Simulation summary

Crystal; System; Theory; Remark; Result
a-MoO₃ surface (4.1 OH nm⁻²) representing the native oxide of molybdenum; reaction O-H* + RuCp2 → O-Ru(C5H5)* + CpH (RuCp2 = bis(cyclopentadienyl)ruthenium), 1.46 nm² cell; optB88-vdW//r²SCAN+rVV10; "r2SCAN+rVV10 missed its lab check on barriers; from a constrained structure, not a true saddle; its electronic state is in doubt; one patch of a glass that a learned potential made"; TS energy relative to separated reactants 0.74 eV
amorphous Al₂O₃ with a surface F density of 7.2 nm⁻²; reaction Hf(OtBu)4 → Hf(OtBu)3* + OtBu* (Hf(OtBu)4 = tetrakis(tert-butoxo)hafnium), 2.22 nm² cell, gas at 10 Pa; transition-state theory on rev-vdW-DF2//r²SCAN+rVV10; "this method missed its lab check on sticking probabilities; a higher saddle may lie on the way; an unconfirmed saddle; includes a rearrangement of the surface; one patch of a glass that a learned potential made; the slab has a lower form; with estimated vibrations"; "activation energy for reaction out of the adsorbed state from the Arrhenius equation at 250 °C 0.32 eV; log10 of the first-order rate constant for reaction of the adsorbed species, in s⁻¹, at 250 °C 11.6"